First-principles data

[PET-OMat-S (machine-learned potential)] AuCu2In8Ni (I4/mmm, no. 139): formation energy = -0.11 eV/atom
[SevenNet-l3i5 (machine-learned potential)] BaCuO2 (P4/nmm): formation energy = -1.54 eV/atom
[r2SCAN] Cu2HgSnS4 (Ama2): formation energy = -0.32 eV/atom
[LDA] CdSn4Te5 (I4/mmm, no. 139) (remark: doubtful: it includes the strain energy of another functional's geometry): formation energy = -0.27 eV/atom
[HSE06] MgSe3Sn2 (C2/c, no. 15): formation energy = -0.69 eV/atom
[AM05] Mo5Sn (Cmmm, no. 65) (remark: doubtful: it includes the strain energy of another functional's geometry): formation energy = 0.16 eV/atom
[r²SCAN+rVV10] BrCl3CsFr3 (Amm2, no. 38): formation energy = -2.19 eV/atom
[PET-OMat-S (machine-learned potential)] NbPtSTe3 (P3m1, no. 156) (remark: doubtful: it includes the strain energy of another functional's geometry): formation energy = -0.47 eV/atom
[TM] PtSr3 (P6322, no. 182) (remark: doubtful: it includes the strain energy of another functional's geometry): formation energy = -0.37 eV/atom
[r2SCAN] NbPt3Ti2 (Amm2, no. 38) (remark: doubtful: it includes the strain energy of another functional's geometry): formation energy = -0.55 eV/atom
[r²SCAN+D3(BJ)] Hf3PtSe8 (P-1, no. 2), atomic ordering with P-1 symmetry (remark: doubtful: it includes the strain energy of another functional's geometry): formation energy = -1.21 eV/atom
[HSE06] Ca3Pd8Pt (R-3m, no. 166): formation energy = -0.67 eV/atom
[PBEsol] CoNi (Pm-3m, no. 221): formation energy = 0.17 eV/atom
[r2SCAN] Ag2BRh4Sc2 (I4/mmm, no. 139): formation energy = -0.61 eV/atom
[AM05] In5PdY3 (P-62m, no. 189) (remark: doubtful: it includes the strain energy of another functional's geometry): formation energy = -0.64 eV/atom
[PBEsol] Ca3Fe2I2O5 (I4/mmm, no. 139) (remark: doubtful): formation energy = -2.03 eV/atom